First-principles data

Crystal & Symmetry & Method & Result \\
\hline
Rh2Cu & P-3m1 & DFT-r2SCAN & average net Bader charge per Rh atom -0.09 e; average net Bader charge per Cu atom 0.17 e \\
TaPd$_{8}$Au$_{2}$ & C2/m & DFT-r2SCAN & bulk modulus B 186 GPa \\